crystal  symmetry  system  functional  remark  result
MgGa2GeN4  I-42m  (100)-oriented surface, 11.4 Å film  HSE06  -  computed smallest direct gap 1.007 eV
Ir4RhAl5  P4/mmm  (110)-oriented surface, 4.2 Å film  rMS-RPBEl  -  average DOS within approximately ±0.2 eV of the Fermi level 0.706 states/eV per atom
Ag2AlF5  Immm  (010)-oriented surface, 14.0 Å film  PET-MAD-S 1.6 (machine-learned potential)  -  γ_surf 0.73 J/m2
ZnCd4S5  I-4  -  PBEsol+D3  -  median energy of optical excitations 5.390 eV
NbIr  P4/mmm  substitutional Zr impurity at the Ir site (Zr_Ir), 1 in 16  r2SCAN  -  lattice parameter along the a axis 2.886 Å; c-axis lattice parameter 3.878 Å; mean dopant-site bond length (CN = 12) 2.944 Å; volume change per atom 2.011 %
Nb6MoRu  I4/mmm  -  vdW-DF3-opt1  -  average DOS within approximately ±0.2 eV of the Fermi level 0.659 states/eV per atom
SrLaZn2Si2  P-3m1  (11-20)-oriented surface, 6.3 Å film  r2SCAN  -  average DOS within approximately ±0.2 eV of the Fermi level 0.485 states/eV per atom
Ta2Si  I4/mcm  Pb substituting for Ta, 1 in 16  HSE06  -  average DOS within approximately ±0.4 eV of the Fermi level 0.419 states/eV per atom
CuAuO2  P63/mmc  -  r2SCAN  -  formation energy -0.49 eV/atom
Cd3Zn3S4Se2  P1  neutral Se-on-S antisite (site 1 of 2), 36-atom cell, from the pure elements  r2SCAN+rVV10  doubtful: it includes the strain energy of another functional's geometry  E_f 0.30 eV
CsPbBiCl6  P312  (11-20)-oriented surface, 3.7 Å film  HSE06  -  ionization potential 7.32 eV
Fe4CoAl5  P4/mmm  neutral Al vacancy defect (v_Al) (site 2 of 3), 40-atom cell, from the pure elements  PBEsol  -  E_f 3.59 eV